First-principles data

Calculations on Fe substituting for Ga at the Ga-core 60° perfect dislocation in GaAs in F-43m, no. 216 (Burgers vector 1/2⟨110⟩, line along ⟨110⟩, glide plane (111), core structure: glide set, with a 5/7 ring and a single period, one defect per 16.0 Å of line) with HSE06 on r²SCAN geometries (remark: the same calculation in r2SCAN missed its lab check in Si; includes the potential of a charged line, which depends on the cell) yield a defect–dislocation binding energy for q = -1, positive for attraction of 0.53 eV.
With HISS + one-dimensional multiphonon theory with HSE06 coupling, we obtain for interstitial H complexed with a N self-interstitial (H_i–N_i) in wurtzite GaN in P6_3mc, no. 186 (net magnetization 0 μB (q = +2), 1 μB (q = +1)) (remark: the pair isn't bound at some charges; such values missed their lab check badly, and real capture can be far faster) a direct multiphonon hole capture cross-section at 300 K, charge state +1 of 1.7e-20 cm².
With r²SCAN+rVV10, we obtain for the band of the O-H stretch of hydrogen-bonded OH bonded to Si (one mode per cell) at the reacting site before the step O-MoCl4* + SiH4 → O-MoHCl3* + SiH3Cl (earlier: MoCl5 binds at O-H and loses Cl as HCl) on SiO2(101) (α-cristobalite, 4.9 single silanols/nm²) (1.6 nm² supercell) (remark: such values missed their lab check in r2SCAN+rVV10) a harmonic frequency ω of 3635 cm⁻¹ and a harmonic frequency of the deuterated isotopologue (D replacing H) of 2649 cm⁻¹.
With r2SCAN, we obtain for an O atom (bonded to 2 In and 1 Ga; 2.75 Å from the defect) at an O vacancy holding two H (charge 0; as two H on metals; the missing O was bonded to 2 In and 2 Zn; nearest metals Zn at 1.8 Å, In at 2.2 Å, In at 2.4 Å, Zn at 2.6 Å and Ga at 3.3 Å) in amorphous multicomponent oxide with In, Ga and Zn cations in a mole ratio of 1:1:2 (remark: such values missed their lab check; a learned potential made the glass) a C_Q(¹⁷O) of 4.28 MHz and an EFG tensor asymmetry of 0.42.